According to optB88-vdW, a two-dimensional structure of Ag<sub>2</sub>CrBr<sub>6</sub> (R-3) (1 monolayer) (remark: doubtful: the smearing may have much effect on the result) has a magnetic moment of 0.30 μ_B/atom. According to DFT (PBEsol), PdNi<sub>5</sub> (P-6m2) has a magnetic moment of 0.59 μ_B/atom. At the DFT (PBEsol) level, AgSnZnMnSe<sub>4</sub> (C2) shows a magnetic moment of 0.51 μ_B/atom. According to HISS, the (110) surface of Cs2InCrI6 (Fm-3m) (12.5 Å film) (remark: not the ground state) has a magnetic moment of 0.30 μ_B/atom. According to optPBE-vdW, a MgCoO<sub>3</sub>(0001) slab (R-3) (13.5 Å slab) has a magnetic moment of 0.20 μ_B/atom. According to HSEsol, a copper(II) tantalate(1 0 0) slab (Imm2) (11.3 Å slab) has a magnetic moment of 0.11 μ_B/atom. At the PBEsol+SOC level, a CoAuIn(11-20) slab (P3m1) (4.4 Å slab) shows a magnetic moment of 0.52 μ_B/atom. According to PBEsol+SOC, MnFe<sub>2</sub>Ni (P4mm) has a magnetic moment of 0.67 μ_B/atom. According to hybrid DFT (HSE06), the (110) surface of Ni5Cu (P4/mmm) (6.9 Å film) (remark: doubtful: the cells may be in different spin or electronic states, so their differences needn't come from the stated change) has a magnetic moment of 0.72 μ_B/atom. At the TM level, FeGa<sub>2</sub>Se<sub>4</sub> (I-42m) shows a magnetic moment of 0.57 μ_B/atom. According to DFT (r2SCAN), a Co<sub>2</sub>Cu<sub>5</sub>(1 0 0) slab (C2/m) (12.3 Å slab) has a magnetic moment of 0.53 μ_B/atom. At the hybrid DFT (HSE06) level, Rh<sub>3</sub>Co<sub>7</sub> (Amm2) shows a magnetic moment of 1.60 μ_B/atom. According to r²SCAN+rVV10, the (010) surface of Cr5Fe3 (Cmmm) (5.9 Å film) (remark: doubtful) has a magnetic moment of 1.21 μ_B/atom. At the HLE16 level, a CuMnBiSe<sub>3</sub>(1 0 0) slab (P2<sub>1</sub>/m) (15.1 Å slab) (remark: not the ground state) shows a magnetic moment of 0.83 μ_B/atom. According to DFT (r2SCAN), the (10-10) surface of Mg2FeGa3 (P63/mmc) (13.5 Å film) has a magnetic moment of 0.37 μ_B/atom. At the DFT (LDA) level, MgMnGe (P4/nmm) shows a magnetic moment of 0.69 μ_B/atom. According to DFT (PBEsol), a Cs<sub>2</sub>VCl<sub>4</sub>Br<sub>2</sub>(1 0 0) slab (I4/mmm) (11.0 Å slab) has a magnetic moment of 0.11 μ_B/atom. At the r²SCAN+rVV10 level, IrCo<sub>2</sub>Ga (F-43m) shows a magnetic moment of 0.95 μ_B/atom. According to r²SCAN+rVV10, Zr<sub>3</sub>VS<sub>8</sub> (R-3m) has a magnetic moment of 0.08 μ_B/atom. According to DFT (r2SCAN), a CaCo<sub>2</sub>Sn<sub>2</sub>(1 0 0) slab (I4/mmm) (4.2 Å slab) has a magnetic moment of 0.66 μ_B/atom. According to DFT (r2SCAN), HfIrCoGa (F-43m) has a magnetic moment of 0.25 μ_B/atom. According to HISS, the (010) surface of CoCu3 (C2/m) (4.9 Å film) has a magnetic moment of 0.50 μ_B/atom. At the r²SCAN+D3(BJ) level, a two-dimensional structure of PuBr3-type neodymium(III) bromide (1 monolayer) shows a magnetic moment of 0.75 μ_B/atom. At the DFT (PBEsol) level, TiCrCo10 (P1) (remark: doubtful) shows a magnetic moment of 0.78 μ_B/atom.